{"formula": "wurtzite GaN", "sg": "P63mc", "case": "B on Ga's site next to P on N's site, charge +1, spin 1/2, about Cs symmetry, nucleus: N with 1 B at 1.57 Å and 3 Ga at 2.02 to 2.05 Å, 2.83 Å from the atom with the most spin, mean of 2 alike", "xc": "hybrid DFT (HSE06)", "remark": "this charge is never the stable one", "¹⁴N HFC principal value A_ii (lowest in magnitude) [MHz]": 5.61, "¹⁴N HFC principal value A_ii (second largest in magnitude) [MHz]": 5.69, "A(¹⁴N) principal value (largest in magnitude) [MHz]": 20.8, "core spin-polarisation contribution to the ¹⁴N Fermi contact term [MHz]": -5.10}